First-principles data

ruthenium monoaluminide in Pm-3m, free-standing (110) slab, 1.05 nm thick,, 5 atomic layers thick, top surface covered by an ordered hydrogen overlayer at 7.9 atoms nm⁻²
functional: r²SCAN
remark: magnetic here, unlike the bulk, perhaps spuriously
height of H above the film's highest atom: 0.97 Å
shortest distance from adsorbed H to Ru: 1.82 Å
shortest distance from adsorbed H to Al: 2.06 Å

molybdenum monophosphide in P-6m2, free-standing (10-10) slab, 0.84 nm thick,, asymmetric slab of 6 atomic layers, ordered H adlayer (9.7 atoms/nm²) on the P-terminated top surface
functional: r²SCAN
height of H above the film's highest atom: 1.41 Å
shortest distance from adsorbed H to P: 1.41 Å

copper in Fm-3m, free-standing (110) slab, 0.76 nm thick,, 6 atomic layers thick, top surface covered by an ordered hydrogen overlayer at 5.5 atoms nm⁻²
functional: r²SCAN
height of H above the film's highest atom: 1.08 Å
shortest distance from adsorbed H to Cu: 1.63 Å

nickel monoaluminide in Pm-3m, free-standing (111) slab, 0.74 nm thick,, 9 atomic layers, Al-terminated on both sides, ordered H adlayer of 7.1 atoms/nm² on the top surface
functional: r²SCAN
height of H above the film's highest atom: 0.81 Å
shortest distance from adsorbed H to Ni: 1.56 Å
shortest distance from adsorbed H to Al: 1.87 Å

elemental rhodium in Fm-3m, free-standing (111) slab, 1.76 nm thick,, 8 atomic layers thick, top surface covered by an ordered hydrogen overlayer at 8 atoms nm⁻²
functional: r²SCAN
remark: magnetic here, unlike the bulk, perhaps spuriously
height of H above the film's highest atom: 0.95 Å
shortest distance from adsorbed H to Rh: 1.82 Å

molybdenum in Im-3m, free-standing (110) slab, 0.67 nm thick,, 3 atomic layers thick, top surface covered by an ordered hydrogen overlayer at 7.1 atoms nm⁻²
functional: r²SCAN
height of H above the film's highest atom: 1.04 Å
shortest distance from adsorbed H to Mo: 1.94 Å

RhAl in Pm-3m, free-standing 0.63 nm thick (110) film, 3 atomic layers, with 8 H atoms/nm² adsorbed in an ordered layer on the top face
functional: r²SCAN
height of H above the film's highest atom: 1.01 Å
shortest distance from adsorbed H to Rh: 1.84 Å
shortest distance from adsorbed H to Al: 2.03 Å

niobium monoarsenide in I4_1md, free-standing (001) slab, 1.77 nm thick,, asymmetric slab of 12 atomic layers, ordered H adlayer (8.3 atoms/nm²) on the Nb-terminated top surface
functional: r²SCAN
remark: magnetic here, unlike the bulk, perhaps spuriously
height of H above the film's highest atom: 1.15 Å
shortest distance from adsorbed H to Nb: 2.08 Å

iridium in Fm-3m, free-standing (111) slab, 3.11 nm thick,, 14 atomic layers thick, top surface covered by an ordered hydrogen overlayer at 7.8 atoms nm⁻²
functional: r²SCAN
height of H above the film's highest atom: 1.59 Å
shortest distance from adsorbed H to Ir: 1.59 Å